EuB2O3F2 (space group P321); r2SCAN+rVV10; volume 9.5 Å³/atom